At the DFT-PBE level, rutile (titanium dioxide) (+1.5% uniaxial strain along [001]) (remark: doubtful: it includes the strain energy of another functional's geometry) shows an energy relative to the unstrained structure of -0.318 meV/atom. At the rSCAN level, LaFe₃Si₂ in P6/mmm, no. 191 (+2.4% biaxial strain in the (0001) plane, other dimensions held) (remark: doubtful) shows an energy relative to the unstrained structure of 12.99 meV/atom. At the MACE-MPA-0 (machine-learned potential) level, Sr₂RuNbO₆ in I4/m, no. 87 (+1.6% biaxial strain in the (001) plane, other dimensions held) shows an energy relative to the unstrained structure of 6.712 meV/atom and a mean in-plane stress (negative in compression) of 4.926 GPa. At the DFT-r2SCAN level, TaNbP₂ in Imm2, no. 44 (+1% biaxial strain in the (010) plane) shows an energy relative to the unstrained structure of 2.945 meV/atom and a mean in-plane stress (negative in compression) of 3.243 GPa. At the SevenNet-0 (machine-learned potential) level, Al2O3 in R-3 (-4.5% biaxial strain in the (0001) plane) shows an energy relative to the unstrained structure of 66.68 meV/atom and a mean in-plane stress (negative in compression) of -27.64 GPa. According to PET-OMAD-S (machine-learned potential), Na₅Cl₃I₂ in C2/m, no. 12 (+0.5% biaxial strain in the (001) plane) has an energy relative to the unstrained structure of 0.156 meV/atom and a mean in-plane stress (negative in compression) of 0.191 GPa. According to DFT-PBEsol, barium antimonate in P3̄1m, no. 162 (-3.6% biaxial strain in the (11-20) plane) has an energy relative to the unstrained structure of 19.34 meV/atom and a mean in-plane stress (negative in compression) of -5.330 GPa. According to vdW-DF-C09, SnMoS₄ in P6̄m2, no. 187 (-1.2% biaxial strain in the (0001) plane) has an energy relative to the unstrained structure of 4.426 meV/atom and a mean in-plane stress (negative in compression) of -3.046 GPa. According to MACE-MPA-0 (machine-learned potential), merenskyite (palladium ditelluride) (-1% uniaxial strain along [1-100]) has an energy relative to the unstrained structure of 0.473 meV/atom and a uniaxial stress σ (positive in tension) of -0.595 GPa. At the DFT-PBEsol level, α-silicon nitride (-1% uniaxial strain along [0001]) shows an energy relative to the unstrained structure of 1.317 meV/atom and a uniaxial stress σ (positive in tension) of -3.886 GPa. According to PET-OMat-S (machine-learned potential), Au₂Ni₃Sn₂ in Cm, no. 8 (-1.6% uniaxial strain along [010]) has an energy relative to the unstrained structure of 1.029 meV/atom and a uniaxial stress σ (positive in tension) of -1.215 GPa. At the EAM (force field) level, Fe₂PtPdNi₈ in Pm, no. 6 (-4.5% uniaxial strain along [001]) shows an energy relative to the unstrained structure of 7.749 meV/atom and a uniaxial stress σ (positive in tension) of -3.790 GPa. At the PBE+U level, TiGeO₄ in Cmmm, no. 65 (-1% biaxial strain in the (100) plane) shows an energy relative to the unstrained structure of 3.498 meV/atom and a mean in-plane stress (negative in compression) of -5.484 GPa. At the DFT-PBEsol level, Ba₂ZrTiO₆ in Fm3̄m, no. 225 (+0.8% biaxial strain in the (110) plane) shows an energy relative to the unstrained structure of 1.612 meV/atom and a mean in-plane stress (negative in compression) of 2.656 GPa. At the DFT-PBE level, Ga₃AlN₄ in P3m1, no. 156 (+1% uniaxial strain along [0001]) shows an energy relative to the unstrained structure of 1.143 meV/atom and a uniaxial stress σ (positive in tension) of 3.312 GPa. At the PET-OMat-S (machine-learned potential) level, Fe₃Pt₃PdNi₅ in Pm, no. 6 (+1.5% uniaxial strain along [100], other dimensions held) shows an energy relative to the unstrained structure of 2.635 meV/atom and a uniaxial stress σ (positive in tension) of 4.310 GPa. According to vdW-DF-cx, Zn₂STe in R3m, no. 160 (+2.25% uniaxial strain along [0001]) has an energy relative to the unstrained structure of 3.272 meV/atom and a uniaxial stress σ (positive in tension) of 2.094 GPa. According to PET-MAD-S 1.6 (machine-learned potential), Y₄Al₄Ge₃Si in Amm2, no. 38 (+1% biaxial strain in the (001) plane) has an energy relative to the unstrained structure of 2.107 meV/atom and a mean in-plane stress (negative in compression) of 1.669 GPa. According to PBE+D3(BJ), α-tin monoxide in P4/nmm, no. 129 (+1.6% biaxial strain in the (100) plane, other dimensions held) has an energy relative to the unstrained structure of 1.599 meV/atom and a mean in-plane stress (negative in compression) of 1.218 GPa. At the MEAM (force field) level, MnFe₂Ni₃ in C2/m, no. 12 (-0.5% biaxial strain in the (100) plane) shows an energy relative to the unstrained structure of 0.450 meV/atom and a mean in-plane stress (negative in compression) of -1.251 GPa. According to PET-OMat-S (machine-learned potential), Mn4SiGe3 in R3 (-1.5% biaxial strain in the (11-20) plane) has an energy relative to the unstrained structure of 4.443 meV/atom and a mean in-plane stress (negative in compression) of -3.709 GPa. According to DFT (LDA), gamma′-Fe₃NiN (+1.5% uniaxial strain along [110], other dimensions held) (remark: doubtful: it includes the strain energy of another functional's geometry) has an energy relative to the unstrained structure of 16.91 meV/atom. According to rigid-ion Morse (force field), GeSi₃O₈ in P2/m, no. 10 (-3.6% uniaxial strain along [100], other dimensions held) has an energy relative to the unstrained structure of 17.43 meV/atom and a uniaxial stress σ (positive in tension) of -18.79 GPa. At the DFT-PBE level, Ge₃SSeTe in Cm, no. 8 (+1.6% uniaxial strain along [001]) shows an energy relative to the unstrained structure of 0.514 meV/atom and a uniaxial stress σ (positive in tension) of 0.429 GPa. According to DFT-PBEsol, MgVAsO6 in Cm (-0.75% uniaxial strain along [001]) has an energy relative to the unstrained structure of 0.256 meV/atom and a uniaxial stress σ (positive in tension) of -0.672 GPa. At the SevenNet-l3i5 (machine-learned potential) level, Ba2PbSnO6 in P4/mmm (-0.5% biaxial strain in the (001) plane) shows an energy relative to the unstrained structure of 0.614 meV/atom and a mean in-plane stress (negative in compression) of -1.268 GPa. According to r²SCAN+D3(BJ), WMo₃S₄Se₄ in P3m1, no. 156 (+2% biaxial strain in the (0001) plane, other dimensions held) has an energy relative to the unstrained structure of 11.84 meV/atom and a mean in-plane stress (negative in compression) of 4.931 GPa. According to PET-OMat-S (machine-learned potential), HfVMn in Imma, no. 74 (-2% uniaxial strain along [001]) has an energy relative to the unstrained structure of 2.255 meV/atom and a uniaxial stress σ (positive in tension) of -2.339 GPa. According to PET-OMat-S+D3(BJ) (machine-learned potential), Hf₃ZrS₇Se in Cm, no. 8 (+2.4% uniaxial strain along [010], other dimensions held) has an energy relative to the unstrained structure of 5.241 meV/atom and a uniaxial stress σ (positive in tension) of 3.120 GPa. According to MACE-MPA-0 (machine-learned potential), TaTiO₄ in Cmmm, no. 65 (-1.5% biaxial strain in the (100) plane) has an energy relative to the unstrained structure of 7.087 meV/atom and a mean in-plane stress (negative in compression) of -7.065 GPa. According to DFT-PBE, MgCd₃Zn₂S₆ in P3m1, no. 156 (+0.75% uniaxial strain along [1-100]) has an energy relative to the unstrained structure of 0.220 meV/atom and a uniaxial stress σ (positive in tension) of 0.462 GPa. According to DFT-PBE, Sc₃In₂N₅ in I4/mmm, no. 139 (-3% biaxial strain in the (001) plane, other dimensions held) has an energy relative to the unstrained structure of 33.77 meV/atom and a mean in-plane stress (negative in compression) of -15.91 GPa.